Computed values

compound & system & method & remark & energy of the conduction valley at K relative to the valley between Γ and K (undoped host) [eV] & change on doping in the energy of the conduction valley at K relative to the valley between Γ and K [eV] \\
\hline
V-doped 2H-MoS$_2$ (P63/mmc) with 2% of Mo sites substituted (3.7×10²⁰ cm⁻³) & ordered uncharged dopants in a bulk layered crystal, r2SCAN+rVV10-optimized lattice of the undoped material, spin-orbit effects ignored & TASK on r²SCAN+rVV10 geometries & not checked against measurements & -0.072 & -0.008 \\